Formula  System  Functional  Remark  Shortest Co-Al distance from the solute [Å]  Shortest Co-Cu distance from the solute [Å]  Hirshfeld magnetic moment of the Co solute [μB]  Voronoi volume of the Co solute [Å³]
cobalt substituting for aluminum at the coincidence interface between Al-terminated θ-CuAl2(001) and O-terminated α-quartz SiO2(0001)  most stable site, one solute atom per 1.08 nm², matched at 3:5 surface cells, rotated by 15°, SiO2 strained by 3.5% and -0.4%  r²SCAN  an idealized interface, with no sites tried inside the SiO2; the partner has distorted  2.32  2.39  0.00  13.1